Calculated properties

monoclinic PtSSe (C2/m, #12), +4.5% biaxial strain in the (010) plane, other dimensions held | optB88-vdW | strain energy per atom: 29.34 meV/atom | mean in-plane normal stress in the tension-positive convention: 4.590 GPa
trigonal Hf3S4Se2 (P-3m1, #164), +1.5% biaxial strain in the (0001) plane, other dimensions held | SevenNet-0+D3(BJ) (machine-learned potential) | strain energy per atom: 4.844 meV/atom | mean in-plane normal stress in the tension-positive convention: 2.265 GPa
10H-ZnS, +2.4% uniaxial strain along [0001] | PBE | strain energy per atom: 4.072 meV/atom | stress along the uniaxial loading direction (positive for tension): 2.704 GPa
MnFe2 (C2/m), +2.4% uniaxial strain along [001] | MACE-MPA-0 (machine-learned potential) | strain energy per atom: 4.385 meV/atom | stress along the uniaxial loading direction (positive for tension): 5.130 GPa
24R-SiC (R3m, #160), -0.5% biaxial strain in the (0001) plane | PET-MAD-S 1.6+D3(BJ) (machine-learned potential) | strain energy per atom: 0.899 meV/atom | mean in-plane normal stress in the tension-positive convention: -2.849 GPa
AlB2-type YB2, +2.4% biaxial strain in the (0001) plane, other dimensions held | PET-OMat-S (machine-learned potential) | strain energy per atom: 15.31 meV/atom | mean in-plane normal stress in the tension-positive convention: 8.231 GPa
wurtzite AlP, +1.12% shear strain between [11-20] and [0001] | AM05 | strain energy per atom: 0.295 meV/atom | shearing stress: 0.410 GPa
trigonal MgCdZnO3 (P3m1, #156), +0.75% uniaxial strain along [1-100] | CHGNet 0.3.0 (machine-learned potential) | strain energy per atom: 0.026 meV/atom | stress along the uniaxial loading direction (positive for tension): 0.357 GPa
monoclinic TiTaVSi6 (P2, #3), +2% uniaxial strain along [010] | PET-MAD-S 1.6 (machine-learned potential) | strain energy per atom: 5.675 meV/atom | stress along the uniaxial loading direction (positive for tension): 6.757 GPa
hexagonal K5AgS3 (P-62m, #189), +1% biaxial strain in the (0001) plane | PBE | strain energy per atom: 0.521 meV/atom | mean in-plane normal stress in the tension-positive convention: 0.527 GPa
hexagonal Ta2Nb3N5 (P-6m2, #187), -2.25% biaxial strain in the (0001) plane | r2SCAN | strain energy per atom: 28.64 meV/atom | mean in-plane normal stress in the tension-positive convention: -19.58 GPa
monoclinic WO3 (P2_1/c, #14), +3.6% shear strain between [100] and [010] | PET-MAD-S 1.6 (machine-learned potential) | strain energy per atom: 2.207 meV/atom | shearing stress: 1.585 GPa